First-principles data

P-31m Ta2N(10-10) on P63mc GaN(10-10); r²SCAN+rVV10 (remark: this method failed a lab check: work of separation); ideal work of separation 2.97 J/m²
film of hafnium ditelluride (0001) on YMg (111); r²SCAN+rVV10; ideal work of separation 1.26 J/m²; minimum interfacial distance 2.92 Å; work function of the film minus that of the substrate 2.17 eV
film of strontium titanate (100) on beryllium selenide (110); r²SCAN+rVV10; ideal work of separation 0.547 J/m²; minimum interfacial distance 1.50 Å; interfacial dipole shift -0.708 eV
Fm-3m AgBr(110) on C2221 BaNb2O6(021), fit 3; r²SCAN+rVV10; ideal work of separation 0.647 J/m²; minimum interfacial distance 2.15 Å; interfacial dipole shift 1.48 eV